clean TiN(100) surface, reaction Mo(C6H6)2 → C12H11Mo* + H* (by C-H scission, on the surface's metal atoms), surface cell area 1.16 nm², p = 10 Pa | transition-state theory on rev-vdW-DF2//r2SCAN+rVV10 (remark: this method missed its lab check on sticking probabilities; a structure isn't fully relaxed) | log10 of the net rate per site in s⁻¹ at 150 °C, ignoring competing reactions: -4.8 | log10 of the net rate per site in s⁻¹ at 250 °C, ignoring competing reactions: -3.8 | log10 of the net rate per site in s⁻¹ at 350 °C, ignoring competing reactions: -3.2 | log10 of the net rate per site in s⁻¹ at 450 °C, ignoring competing reactions: -2.7